A barium–tantalum defect pair (Ba$_\text{Hf}$–Ta$_\text{Hf}$) in monoclinic hafnium oxide (spin-polarized, total moment 1 μB at charge state -2 and 2 μB at charge state -3) was studied in DD-r2SCAN (remark: the spin is unsure; the pair isn't bound at some charges; such values missed their lab check), where its relaxation energy (charge -2, from the geometry of charge -3) equals 0.88 eV, its Huang Rhys factor (charge -2, from the geometry of charge -3) equals 19, its effective phonon energy (charge -2, along the -2/-3 configuration coordinate) equals 40 meV, its relaxation energy (charge -3, from the geometry of charge -2) equals 0.79 eV, its Huang Rhys factor (charge -3, from the geometry of charge -2) equals 17 and its effective phonon energy (charge -3, along the -2/-3 configuration coordinate) equals 38 meV.
Sn on La's site in hexagonal La2O3 (P-3m1) (net spin 0 μB at charge -1 and 1 μB at charge -2, in a metastable form at charge -1) was studied in HISS (remark: one charge is never the lowest (negative U); from an extrapolated curve; such values missed their lab check), where its relaxation energy (charge -2, from the geometry of charge -1) equals 1.55 eV.
A germanium–vacancy defect pair (Ge$_\text{Al}$–V$_\text{O}$) in α-alumina (spin-polarized, total moment 1 μB at charge state -2 and 0 μB at charge state -3) was studied in DD-r2SCAN (remark: the same atoms are lower as another defect; a lower electronic state was found; such values missed their lab check), where its relaxation energy (charge -2, from the geometry of charge -3) equals 1.38 eV, its Huang Rhys factor (charge -2, from the geometry of charge -3) equals 30, its effective phonon energy (charge -2, along the -2/-3 configuration coordinate) equals 37 meV, its relaxation energy (charge -3, from the geometry of charge -2) equals 1.46 eV, its Huang Rhys factor (charge -3, from the geometry of charge -2) equals 33 and its effective phonon energy (charge -3, along the -2/-3 configuration coordinate) equals 36 meV.
A fluorine–hydrogen defect pair (F$_\text{O}$–H$_\text{i}$) in alpha-quartz silica (spin-polarized, total moment 1 μB at charge state +1 and 0 μB at charge state 0) was studied in DD-r2SCAN (remark: one charge is never the lowest (negative U); such values missed their lab check), where its relaxation energy (charge +1, from the geometry of charge 0) equals 2.46 eV and its relaxation energy (charge 0, from the geometry of charge +1) equals 4.46 eV.
C on O's site in rutile SnO2 (P42/mnm) (net spin 0 μB at charge +4 and 1 μB at charge +3, in a metastable form at charge +3) was studied in HSE06 (remark: it has rearranged away from the named sites; one charge is never the lowest (negative U); the same atoms are lower as another defect; an unsure charge correction; from an extrapolated curve; such values missed their lab check), where its relaxation energy (charge +3, from the geometry of charge +4) equals 0.74 eV and its Huang Rhys factor (charge +3, from the geometry of charge +4) equals 28.
Au on Si's site next to Sb on Si's site in diamond cubic Si (Fd-3m) (net spin 2 μB at charge 0 and 1 μB at charge -1) was studied in r2SCAN (remark: the spin is unsure; from an extrapolated curve; such values missed their lab check), where its relaxation energy (charge -1, from the geometry of charge 0) equals 0.13 eV and its Huang Rhys factor (charge -1, from the geometry of charge 0) equals 10.
A lithium–lithium defect pair (Li$_\text{Zn}$–Li$_\text{Zn}$) in IGZO (P2/m) (cation-ordered cell, M = 1 μB at charge -1, M = 0 μB at charge -2) was studied in DD-r2SCAN (remark: the pair isn't bound at some charges; from an extrapolated curve; such values missed their lab check), where its relaxation energy (charge -1, from the geometry of charge -2) equals 1.61 eV and its Huang Rhys factor (charge -1, from the geometry of charge -2) equals 59.